Crystal  Symmetry  System  Theory  Result
Al1 Ti5 Zn2  I4/mmm  -  PET-MAD-S 1.6 (machine-learned potential)  E$_{form}$ -0.27 eV per atom
Y2Hf2N3  C2/m  -  HISS  average DOS within approximately ±0.2 eV of the Fermi level 0.244 states/eV per atom
C2 Hf1 Ta2(010) surface  Immm  4.3 Å thin film  WC  WF 3.27 eV
hcp Ba  P63/mmc  neutral Ba vacancy, 36-atom cell  r2SCAN+D3(BJ)  average DOS within approximately ±0.4 eV of the Fermi level 1.768 states/eV per atom